Simulation summary

Q: What does r2SCAN+rVV10 give for a surface O atom (bonded to H and Ga; accepting an H bond from N, donating an H bond to O; level with the adsorbate-free surface's top heavy atom) beside reacted aniline (turned into C6H8N (with H from the slab, with no bond to the surface)) on OH/H₂O-terminated GaN(0001) (3:1, one adsorbate on each top Ga atom) (coverage 0.95 per nm²) (remark: the slab has an unscreened polarization field; the surface is metastable, as it has a lower form; other products may be lower)?
A: The O-H bond distance is 0.98 Å, the O-Ga bond distance is 1.83 Å, the H···O distance of the donated hydrogen bond is 1.79 Å and the H···A hydrogen-bond length (accepted from N) is 1.44 Å.

Task: estimate the r2SCAN on HSE06 geometries result for a substitutional Pd impurity at the Hf site (Pd_Hf) in monoclinic HfO₂ in P2₁/c (charge -1, spin 1/2, about C1 symmetry, nucleus: O with 3 Hf at 2.14 to 2.29 Å and 1 Pd at 2.19 Å, 2.19 Å from the atom with the most spin).
Answer: ¹⁷O quadrupole coupling constant -3.26 MHz and spin density integrated over the atom's Voronoi cell 0.009 electrons